Calculated properties

Task: estimate the TASK result for oxygen occupying an arsenic lattice site near the interface of Al2O3 on As-terminated In0.5Ga0.5As(001) (9.4 Å into the In0.5Ga0.5As from interface 2, the lower As-terminated (001) face of In0.5Ga0.5As against Al2O3, at a site bonded to 2 Ga + 2 In) (remark: one site in one model; the same calculation in HSE06 missed its lab check).
Answer: transition level above valence band of In0.5Ga0.5As (+1/-1) 0.61 eV

Task: estimate the r2SCAN result for an In vacancy near the heterointerface of In0.5Ga0.5As grown pseudomorphically on InP(001) (interface 1, 3.7 Å into InP, 4×P coordination) (remark: one site in one model; one charge is only metastable; the defect moves or rebonds away from this site; the same calculation in HSE06 missed its lab check).
Answer: transition level above valence band of In0.5Ga0.5As (+1/0) 0.45 eV and transition level above valence band of In0.5Ga0.5As (+1/-3) 0.35 eV